Computed values

Cs2Ca2InCl7 (I4/mmm, #139); r2SCAN + SOC; spin-orbit-induced spin splitting in the valence band 0.00 meV; spin-splitting coefficient αVB 0.00 eV Å; spin-splitting energy ΔE (CB) 0.00 meV; spin-splitting coefficient αCB 0.00 eV Å
VOF3 (Cm, #8); r2SCAN + SOC; spin-orbit-induced spin splitting in the valence band 0.00 meV; spin-splitting energy ΔE (CB) 0.00 meV
RbNaHfBr6 (P-31c, #163); r2SCAN + SOC; spin-orbit-induced spin splitting in the valence band 0.00 meV; spin-splitting coefficient αVB 0.00 eV Å; spin-splitting energy ΔE (CB) 0.00 meV; spin-splitting coefficient αCB 0.00 eV Å
YSc2In3Se6 (C2/m, #12); r2SCAN + SOC; spin-orbit-induced spin splitting in the valence band 0.00 meV; spin-splitting coefficient αVB 0.00 eV Å; spin-splitting energy ΔE (CB) 0.00 meV; spin-splitting coefficient αCB 0.00 eV Å
SrIn2SnO6 (R3, #146); r2SCAN + SOC; spin-orbit-induced spin splitting in the valence band 11 meV; spin-splitting energy ΔE (CB) 0.00 meV
SrSeS2 (C2/c, #15); r2SCAN + SOC; spin-orbit-induced spin splitting in the valence band 0.00 meV; spin-splitting coefficient αVB 0.00 eV Å; spin-splitting energy ΔE (CB) 0.00 meV; spin-splitting coefficient αCB 0.00 eV Å
Rb3KAu2Bi2 (Pm, #6); r2SCAN + SOC; spin-orbit-induced spin splitting in the valence band 44 meV; spin-splitting energy ΔE (CB) 31 meV; spin-splitting coefficient αCB 0.82 eV Å
Tl2MgF4 (I4/mmm); r2SCAN + SOC; spin-orbit-induced spin splitting in the valence band 0.00 meV; spin-splitting coefficient αVB 0.00 eV Å; spin-splitting energy ΔE (CB) 0.00 meV; spin-splitting coefficient αCB 0.00 eV Å
Cs2Po (Fm-3m, #225); r2SCAN + SOC; spin-orbit-induced spin splitting in the valence band 0.00 meV; spin-splitting coefficient αVB 0.00 eV Å; spin-splitting energy ΔE (CB) 0.00 meV; spin-splitting coefficient αCB 0.00 eV Å
BaSnV2O8 (C2/m, #12); r2SCAN + SOC; spin-orbit-induced spin splitting in the valence band 0.00 meV; spin-splitting coefficient αVB 0.00 eV Å; spin-splitting energy ΔE (CB) 0.00 meV; spin-splitting coefficient αCB 0.00 eV Å
C14H11N3O2 (P-1, #2); r2SCAN + SOC; spin-orbit-induced spin splitting in the valence band 0.00 meV; spin-splitting coefficient αVB 0.00 eV Å; spin-splitting energy ΔE (CB) 0.00 meV; spin-splitting coefficient αCB 0.00 eV Å
Tl2Pt3SnS6 (P-3m1, #164); r2SCAN + SOC; spin-orbit-induced spin splitting in the valence band 0.00 meV; spin-splitting coefficient αVB 0.00 eV Å; spin-splitting energy ΔE (CB) 0.00 meV; spin-splitting coefficient αCB 0.00 eV Å
K4Li2TiGe4O13 (P4nc, #104); r2SCAN + SOC; spin-orbit-induced spin splitting in the valence band 0.00 meV; spin-splitting energy ΔE (CB) 0.00 meV
ScAlTeO6 (P-31c, #163); r2SCAN + SOC; spin-orbit-induced spin splitting in the valence band 0.00 meV; spin-splitting coefficient αVB 0.00 eV Å; spin-splitting energy ΔE (CB) 0.00 meV; spin-splitting coefficient αCB 0.00 eV Å
C5H6N2O2S (P-1, #2); r2SCAN + SOC; spin-orbit-induced spin splitting in the valence band 0.00 meV; spin-splitting coefficient αVB 0.00 eV Å; spin-splitting energy ΔE (CB) 0.00 meV; spin-splitting coefficient αCB 0.00 eV Å
NH4I3 (Pnma, #62); r2SCAN + SOC; spin-orbit-induced spin splitting in the valence band 0.00 meV; spin-splitting coefficient αVB 0.00 eV Å; spin-splitting energy ΔE (CB) 0.00 meV; spin-splitting coefficient αCB 0.00 eV Å
Cs3KCl4 (Cmmm, #65); r2SCAN + SOC; spin-orbit-induced spin splitting in the valence band 0.00 meV; spin-splitting coefficient αVB 0.00 eV Å; spin-splitting energy ΔE (CB) 0.00 meV; spin-splitting coefficient αCB 0.00 eV Å
SrGa2Se4 (Cccm, #66); r2SCAN + SOC; spin-orbit-induced spin splitting in the valence band 0.00 meV; spin-splitting coefficient αVB 0.00 eV Å; spin-splitting energy ΔE (CB) 0.00 meV; spin-splitting coefficient αCB 0.00 eV Å
AgPbCuO4 (Imma); r2SCAN + SOC; spin-orbit-induced spin splitting in the valence band 0.00 meV; spin-splitting coefficient αVB 0.00 eV Å; spin-splitting energy ΔE (CB) 0.00 meV; spin-splitting coefficient αCB 0.00 eV Å
C15H17N3 (P-1, #2); r2SCAN + SOC; spin-orbit-induced spin splitting in the valence band 0.00 meV; spin-splitting coefficient αVB 0.00 eV Å; spin-splitting energy ΔE (CB) 0.00 meV; spin-splitting coefficient αCB 0.00 eV Å
C15H10BrClO3S (P-1, #2); r2SCAN + SOC; spin-orbit-induced spin splitting in the valence band 0.00 meV; spin-splitting coefficient αVB 0.00 eV Å; spin-splitting energy ΔE (CB) 0.00 meV; spin-splitting coefficient αCB 0.00 eV Å
KZnAsSe3 (P2_1/m, #11); r2SCAN + SOC; spin-orbit-induced spin splitting in the valence band 0.00 meV; spin-splitting coefficient αVB 0.00 eV Å; spin-splitting energy ΔE (CB) 0.00 meV; spin-splitting coefficient αCB 0.00 eV Å
NaHS3 (P21); r2SCAN + SOC; spin-orbit-induced spin splitting in the valence band 9 meV; spin-splitting energy ΔE (CB) 6 meV
Ni2In-type Rb2S (P63/mmc); r2SCAN + SOC; spin-orbit-induced spin splitting in the valence band 0.00 meV; spin-splitting coefficient αVB 0.00 eV Å; spin-splitting energy ΔE (CB) 0.00 meV; spin-splitting coefficient αCB 0.00 eV Å